DFT results

According to DFT-HSE06, the Ti_Zr-V_O complex in monoclinic ZrO2 (charge -1, spin 1/2, on the O site with 3 Zr at a mean 2.09 Å, about C1 symmetry, nucleus: Ti with 6 O at 2.04 to 2.40 Å, part of the defect and with the most spin) (remark: transition-metal guests' couplings missed their lab check; the orbital term is left out, and may be large) has a ⁴⁷Ti anisotropic hyperfine coupling b (A∥ = a + 2b) of 15.1 MHz.